Computed values

LaTa₃O₉ (#11) by r²SCAN => lattice contribution to the thermal conductivity at 300 K, maximized over direction (Boltzmann equation, r2SCAN functional) 1.81 W/(m·K)